According to r2SCAN, KAsO2 (Pbcm) has a mass per unit volume of 3.37 g cm⁻³, an energy above the convex hull of competing phases of -50 meV atom⁻¹ and a cohesive energy of 4.02 eV per atom.
At the r2SCAN+U level, Ga2Ni7O10 (P-3m1) shows a mass per unit volume of 6.27 g cm⁻³ and an energy above the convex hull of competing phases of 56 meV atom⁻¹.
According to r2SCAN+rVV10, BiF5 (I4/m) has a mass per unit volume of 5.99 g cm⁻³, an energy above the convex hull of competing phases of -120 meV atom⁻¹ and a cohesive energy of 3.14 eV per atom. When BiF5 (I4/m) is measured, the density is 5.55 g/cm³ (298 K).
According to r2SCAN, Fe4NaAs2 (P42/mnm) has a mass per unit volume of 6.09 g cm⁻³, an energy above the convex hull of competing phases of 95 meV atom⁻¹, a cohesive energy of 3.76 eV per atom and a DOS at EF of 0.10 per eV per atom.